We ran PET-OMAD-S (machine-learned potential) on Ti4Mn2Rh4Au2Al3Ga [Fmm2] (under uniaxial strain of -1.5% in the [010] direction) and found that its ΔE vs. the undeformed cell is 2.036 meV per atom and its σ (uniaxial, tension positive) is -3.005 GPa.